Computed values

Compound  System  Theory  Remark  pre-modification mean ICOHP of the Al-Al back bonds that survive, at surface Al that becomes bonded to 1 added H [eV]  Mean ICOHP of the intact Al–Al back bonds after modification, for surface Al bonded to 1 added H [eV]
initially clean Al(110) after adsorption of 2.2 H atoms per nm²  lateral cell area of 0.90 nm²  r2SCAN+rVV10  from a provisional projection  -2.21  -1.94